Calculated properties

According to DFT-PBEsol, randomly placed Zn atoms on Mo sites in Mo (Im-3m) (3.0 per 100 lattice sites) has a closest Zn···Zn contact of 2.64 Å, a closest Zn···Mo contact of 2.70 Å and a closest Mo···Mo contact of 2.63 Å.